DFT results

Crystal & Space group & Theory & Remark & Energy of mixing from BaPbZr2O6 and BaSnZr2O6 in the Pmm2 structure [meV/atom] \\
\hline
Zr₄PbSnBa₂O₁₂ & Amm2, no. 38 & MACE-MPA-0 (machine-learned potential) & doubtful: the cell and its end members may not have kept one structure & -3.295 \\